First-principles data

NiAgIn4 [P4/mmm], at 6 GPa / PET-OMat-S (machine-learned potential) / volume: 20.7 Å³/atom